Calculated properties

Within r²SCAN+rVV10, Rb15Ag8Tb8CuCl48 in R3m (remark: 4f moments left out) is found to have a magnetization M of 0.00 μB/atom. HgZn3Se2S2 in C2 was studied in r²SCAN, where its magnetization M equals 0.00 μB/atom. Lu2Mn3O6 in P-1 was studied in r²SCAN, where its magnetization M equals 0.00 μB/atom. Within r²SCAN+rVV10, Zr7Te6 in Immm is found to have a magnetization M of 0.00 μB/atom. Within r²SCAN+rVV10, ordered HgTe0.5Se0.5 in R3m is found to have a magnetization M of 0.00 μB/atom. Within HSE06, Ca6IrCu5As6 in P-62m is found to have a magnetization M of 0.00 μB/atom. TlAuTe2 in P4/mbm was studied in HSE06, where its magnetization M equals 0.00 μB/atom. Sc4Ge3 in I-43d was studied in r²SCAN+rVV10, where its magnetization M equals 0.00 μB/atom. Within r²SCAN, Nb4O3N in Pm-3n is found to have a magnetization M of 0.00 μB/atom. Within r²SCAN, Ti3B5O in P-3m1 (remark: the magnetic order is undecided) is found to have a magnetization M of 0.02 μB/atom. Within r²SCAN+U, MnSc2O4 in Fd-3m is found to have a magnetization M of 0.00 μB/atom. Within r²SCAN, Sc7In2B10Sb in P3m1 is found to have a magnetization M of 0.00 μB/atom. Within r²SCAN, Sc6RuSn2 in P-62m is found to have a magnetization M of 0.11 μB/atom. Mg2P2Se6 in R-3 was studied in HSEsol, where its magnetization M equals 0.00 μB/atom. Zr2NF2 in P-3m1 was studied in r²SCAN, where its magnetization M equals 0.00 μB/atom. CuBeTe2 in I-42d was studied in optB86b-vdW, where its magnetization M equals 0.00 μB/atom. Within r²SCAN, Sc15Pd4Al5 in R3m (remark: the magnetic order is undecided) is found to have a magnetization M of 0.04 μB/atom. ScZrCo2Si2 in P-62m was studied in r²SCAN, where its magnetization M equals 0.00 μB/atom. Within r²SCAN+rVV10, Ca2BiI in Fd-3m is found to have a magnetization M of 0.00 μB/atom. Within r²SCAN, TiAs in Fm-3m is found to have a magnetization M of 0.00 μB/atom. Within r²SCAN+rVV10, Ga2Al7As9 in P63cm is found to have a magnetization M of 0.00 μB/atom. Within HSE06, NaTaW2MoO12 in C2/c is found to have a magnetization M of 0.00 μB/atom. Rb2TaNbO6 in P4mm was studied in r²SCAN, where its magnetization M equals 0.00 μB/atom. Na3AlO2(O2) in Imma was studied in r²SCAN, where its magnetization M equals 0.00 μB/atom.